Simulation summary

Task: estimate the DFT (PBEsol) result for Cs2MgBrClI2 (Immm).
Answer: shear modulus (Hill average) 5.85 GPa, Young's modulus (Hill average) 15.63 GPa, Poisson's ratio (Hill average) 0.337, longitudinal speed of sound in a polycrystal 2.383 km/s and transverse speed of sound in a polycrystal 1.183 km/s

Task: estimate the PET-OMat-S (machine-learned potential) result for rhombohedral MgSnSe₃ (No. 148).
Answer: shear modulus (Hill average) 19.62 GPa, Young's modulus (Hill average) 52.28 GPa, elastic constant C11 87.24 GPa, elastic constant C12 44.46 GPa, elastic constant C13 33.18 GPa and elastic constant C33 75.74 GPa

Task: estimate the MACE-MPA-0 (machine-learned potential) result for cubic LiTiPtIn (No. 216).
Answer: shear modulus (Hill average) 58.15 GPa, Young's modulus (Hill average) 152.4 GPa, elastic constant C11 173.9 GPa, elastic constant C12 114.2 GPa, elastic constant C44 90.65 GPa and Poisson's ratio (Hill average) 0.310

Q: What does PET-OMAD-S (machine-learned potential) give for orthorhombic HfZrTi₂N₄ (No. 65)?
A: The shear modulus (Hill average) is 151.3 GPa, the Young's modulus (Hill average) is 381.4 GPa, the Poisson's ratio (Hill average) is 0.260, the longitudinal speed of sound in a polycrystal is 7.501 km/s, the transverse speed of sound in a polycrystal is 4.272 km/s and the elastic Debye temperature is 644.6 K.

Q: What does DFT (PBEsol) give for hexagonal AgNi₂In (No. 194)?
A: The shear modulus (Hill average) is 33.26 GPa, the Young's modulus (Hill average) is 92.41 GPa, the elastic constant C11 is 190.2 GPa, the elastic constant C12 is 140.5 GPa, the elastic constant C13 is 87.43 GPa and the elastic constant C33 is 238.3 GPa.

Q: What does r2SCAN meta-GGA give for tetragonal Mn₂Sn (No. 139) (remark: doubtful)?
A: The shear modulus (Hill average) is 27.28 GPa, the Young's modulus (Hill average) is 73.56 GPa, the elastic constant C11 is 104.8 GPa, the elastic constant C12 is 98.16 GPa, the elastic constant C13 is 68.42 GPa and the elastic constant C33 is 80.70 GPa.

Q: What does Stillinger-Weber (force field) give for trigonal Hg₃S₂Te (No. 156)?
A: The shear modulus (Hill average) is 17.56 GPa, the Young's modulus (Hill average) is 47.68 GPa, the elastic constant C11 is 77.14 GPa, the elastic constant C12 is 43.34 GPa, the elastic constant C13 is 43.02 GPa and the elastic constant C33 is 90.28 GPa.

Q: What does EAM (force field) give for tetragonal TiCo₄Ag₃ (No. 139)?
A: The shear modulus (Hill average) is 49.83 GPa, the Young's modulus (Hill average) is 134.6 GPa, the elastic constant C11 is 195.0 GPa, the elastic constant C12 is 124.6 GPa, the elastic constant C13 is 135.7 GPa and the elastic constant C33 is 171.7 GPa.

Task: estimate the PET-MAD-S 1.6 (machine-learned potential) result for Al5Ge (Cmmm).
Answer: shear modulus (Hill average) 20.40 GPa, Young's modulus (Hill average) 56.35 GPa, Poisson's ratio (Hill average) 0.381, longitudinal speed of sound in a polycrystal 5.488 km/s, transverse speed of sound in a polycrystal 2.405 km/s and elastic Debye temperature 319.0 K

Task: estimate the DFT-LDA result for monoclinic Pb₂CdSnSe₄ (No. 10).
Answer: shear modulus (Hill average) 28.73 GPa, Young's modulus (Hill average) 74.68 GPa, Poisson's ratio (Hill average) 0.300, longitudinal speed of sound in a polycrystal 3.574 km/s, transverse speed of sound in a polycrystal 1.912 km/s and elastic Debye temperature 216.3 K

Q: What does DFT (PBEsol) give for Ga4Al2AsSb5 (P3m1)?
A: The shear modulus (Hill average) is 30.46 GPa, the Young's modulus (Hill average) is 76.95 GPa, the elastic constant C11 is 98.84 GPa, the elastic constant C12 is 34.23 GPa, the elastic constant C13 is 28.30 GPa and the elastic constant C33 is 107.5 GPa.

Q: What does PET-OMat-S (machine-learned potential) give for Pd2Au2Zn (I4/mmm)?
A: The shear modulus (Hill average) is 35.87 GPa, the Young's modulus (Hill average) is 99.22 GPa, the elastic constant C11 is 175.0 GPa, the elastic constant C12 is 112.2 GPa, the elastic constant C13 is 133.2 GPa and the elastic constant C33 is 166.1 GPa.